Simulation summary

In<sub>2</sub>AlNP<sub>2</sub>(11-20) (P3m1), 3.8 Å thick film; PBEsol+D3(BJ); computed band-gap energy: 1.92 eV
TiO2 (Pnma), (010) surface, 3.8 Å film; LDA; computed band-gap energy: 3.43 eV [experiment: bulk TiO2 (phase not stated): band gap = 3.1 eV (approximate)]
KNaTaNbO6 (R3m); HSE06@PBE; computed band-gap energy: 4.04 eV
Ru-Pd-Zn-Pb compound RuPdZnPb (P4mm); GGA-PBEsol; cell length a: 3.226 Å; unit-cell edge length c: 6.168 Å
LiBiI4 (Imma); HSE; computed band-gap energy: 2.35 eV
Bi2Te2Se, neutral Bi-on-Se antisite in a sheet, 35-atom cell; TPSS; work function φ: 5.15 eV
PtNiGeSi(010) (P2<sub>1</sub>/m), 5.3 Å thick film; GGA-PBEsol; average nearest-neighbor distance: 2.301 Å; z<sub>max</sub> − z<sub>min</sub> of the slab's atomic positions: 3.653 Å; minimum atomic pair distance r<sub>min</sub>: 2.212 Å
AlGa3As2N2 (Fmm2); GGA-PBEsol; density: 5.299 g/cm3; average nearest-neighbor distance: 2.100 Å; cell length a: 7.126 Å; b: 7.186 Å; unit-cell edge length c: 10.13 Å; Ga–neighbour distance averaged over the 2 closest atoms: 2.069 Å
CoNiSi<sub>4</sub> (cobalt nickel silicide) (C2/m), neutral Co antisite on the Si site (next to 3 Co, 1 Ni and 6 Si), 36-atom cell, chemical potentials of the pure elements; PET-OMat-S (machine-learned potential); E<sub>form</sub>: 0.91 eV
LuF<sub>3</sub> (lutetium fluoride) (P-3m1); GGA-PBEsol; volume: 13.2 Å^3/atom
alpha-SnS, nanosheet, 1 monolayer; LDA (remark: doubtful: it includes the strain energy of another functional's geometry); E<sub>f</sub>: -0.39 eV atom⁻¹
ordered In<sub>0.5</sub>Al<sub>0.5</sub>N(010) (Pna2<sub>1</sub>), 10.0 Å thick film; r²SCAN; IP: 5.73 eV